Calculations on the band of the antisymmetric Si-O stretch of O bonded to two Si (one mode per cell) at the reacting site after the step O-SiMe3* + Si2Cl6 → O-Si(SiCl3)Cl2* + SiMe3Cl (earlier: SiMe3(NMe2) binds at O-H and loses NMe2 as HNMe2; SiCl3 = trichlorosilyl) on α-cristobalite SiO2(101) surface with 4.9 single silanol groups per nm² (1.6 nm² surface cell) with GGA-PBEsol (remark: not checked against measurements; the product may have lower forms; rough, from few k-points) yield an in-plane IR intensity per cell (x + y) of 10 km/mol.